DFT results

## the third intermediate in the aqueous cleavage of the Si-O bond of SiF3-OGa(OH)2(H2O) (a cluster model of a silicate of Ga) by HF, 3 further explicit waters, etchant at 1 mol/L, associative path; at this point: adduct
ωB97M-V/SMD//B3LYP-D4 results
Wiberg bond order between the central Si and the leaving O: 0.46
IAO atomic charge at the Si centre: 1.99 e
IAO charge on the leaving O: -0.82 e

## β-Si3N4(0001) with surface densities of 6.0 NH2/nm² and 6.0 NH/nm², etch step (*N)2(*NH)Si(NH2) + HCl(g) → (*N)2(*NH)SiCl + NH3(g) (HCl replacing NH2), 1.50 nm^2 surface supercell
ωB97M-V//r²SCAN+rVV10 results
remark: not checked against measurements; a proton is already shared or passed in the adsorbed state
energy of adsorption before the reaction step (negative if bound): -0.97 eV

## elementary step HCOOH* ⟶ COOH* + H* on a Ru(0001) surface precovered with 2,3-dimethylbutadiene at 1.3 nm⁻², 1.59 nm² cell, dmbd: 2,3-dimethylbutadiene
RPBE//rev-vdW-DF2 results
remark: any barrier to entering the layer is left out
TS energy vs. gas-phase reactant: 0.49 eV

## a-In–Ga–Zn–O with cation ratio In:Ga:Zn = 1:3:6, Zn atom (bonded to 4 O; 2.56 Å from the defect) at interstitial H (charge -1; as a hydroxyl; nearest metals Ga at 2.3 Å, Zn at 2.3 Å, Zn at 2.6 Å, Zn at 2.7 Å and Zn at 2.8 Å)
HSE06 on r²SCAN geometries results
remark: such values missed their lab check; a learned potential made the glass; metals trap two of the electrons, and in HSE06 such forms are almost never as stable as charge +1
electric quadrupole interaction constant C_Q(⁶⁷Zn): -21.3 MHz

## P-4m2 Si3Ge with 7.5×10²⁰ Zn atoms/cm³ occupying 6.25% of the Ge positions, ordered-alloy model without spin-orbit coupling, periodic arrangement of neutral dopant atoms, undoped bulk r2SCAN cell dimensions
r2SCAN results
remark: not checked against measurements; the band is ill-defined at some k-points
folding-corrected band slope dE/dk at the Fermi surface relative to the undoped band's: 0.93
spectral weight of the unfolded band at the Fermi surface: 72 %
relative Zn weight in the band's Fermi-surface states: 9.0 %
host band weight on the substitution site before doping (at the Fermi surface): 2.1 %

## interstitial oxygen near the interface between amorphous Al2O3 and bixbyite In2O3(001), d = 0.4 Å from interface 2 into a-Al2O3, first shell: 2 Al / 1 In (charge +2), 4 Al (charge -2)
HSE06 results
remark: one site in one model; the defect moves or rebonds away from this site; its depth differs with its charge; this method missed its lab check; includes rebonding
configuration-coordinate difference ΔQ between the 0 and -2 charge states: 17.3 amu^½ Å

## non-crystalline In-Zn oxide of metal composition In:Zn = 1:3, O atom (bonded to 1 In and 3 Zn at 1.96 to 2.10 Å), no defects, quench #5
r²SCAN with semicore states results
remark: such values missed their lab check; a learned potential made the glass
C_Q(¹⁷O): 3.15 MHz

## initially bare Rh(100), after adsorbing 7.0 F per nm², reaction F(g) → F(surface), 1.15 nm² cell
RPBE//r²SCAN+rVV10 results
remark: r2SCAN+rVV10 missed its lab check
coverage-averaged reaction energy, 0 → this coverage: -3.41 eV

## cubic Y2O3 (Ia-3), Si on Y's site next to interstitial O, in its lowest form at each charge
DD-r²SCAN results
remark: not checked against measurements
V_rel (q = -1, EF = VBM): 3.3 Å3
relaxation volume (charge state -1, electron reservoir at the CBM): -1.3 Å3
lower bound over defect orientations of the formation energy change per unit tensile biaxial strain in the (001) plane, charge -1, Fermi level at VBM: -61 meV/%
maximum dE_f/dε over defect orientations for biaxial tensile strain in the (001) plane, q = -1, EF at the VBM: -10 meV/%
rate of change of the formation energy with uniaxial-stress tensile strain along [110], q = -1, Fermi energy at the valence band edge, lowest value over orientations: -98 meV/%
max ∂E_form/∂ε for [110] uniaxial stress, tension positive, maximum taken over orientations, charge state q = -1, εF = VBM: 84 meV/%

## monoclinic hafnium oxide (P21/c, monoclinic), lithium–yttrium complex (Li_i–Y_Hf), charge +1, spin 1/2, about C1 symmetry, nucleus: O with 3 Hf at 2.04 to 2.18 Å, 2.65 Å from the atom with the most spin
r²SCAN on HSE06 geometries results
remark: a lower, rearranged state exists; in a test radical the isotropic part was over 25% off the all-electron value
a_iso(¹⁷O): -19.7 MHz
axial component of the ¹⁷O hyperfine tensor, (A∥ − A_iso)/2: -19.9 MHz

## CH3CH(CH2)CH3 ligand loss, Al(CH3CH(CH2)CH3)2(C5H4Et)(ads) → Al(CH3CH(CH2)CH3)(C5H4Et)(ads) + CH3CH(CH2)CH3(ads), on the mixed Al/Co-terminated CoAl(110) surface
harmonic transition-state theory on RPBE//rev-vdW-DF2 results
remark: the program warned about an electronic state; an adsorbate's ring lies on the surface, and has nearly left its metal
log10 k_fwd (s⁻¹) at 200 °C: 9.5
log10 k_fwd (s⁻¹) at 300 °C: 10.0
log10 k_fwd (s⁻¹) at 400 °C: 10.4
log10 kb (s⁻¹ per site, unit coverages) at 300 °C: 3.1

## β-phase Ga2O3 (010) facet with a hydroxyl layer of 5.8 terminally bound and 5.8 bridge-bonded OH per nm², C atom (in C3H9Si; bonded to 3 H and Si; one of 3 alike) of reacted SiMe3Cl (split into C3H9Si (on O) and Cl (on Ga)), adsorbed at an areal density of 0.73/nm²
r²SCAN ΔSCF on r²SCAN+rVV10 geometries results
remark: not checked against measurements; other products may be lower
C 1s core-level shift with respect to C bound to 3 H and Si in gaseous trimethylchlorosilane: -0.76 eV
ground-state (initial-state) contribution to the C 1s binding-energy shift relative to C bonded to 3 H and Si in gaseous SiMe3Cl: 0.07 eV
screening part of the carbon 1s chemical shift, ref. C bound to 3 H and Si in gaseous TMCS: -0.83 eV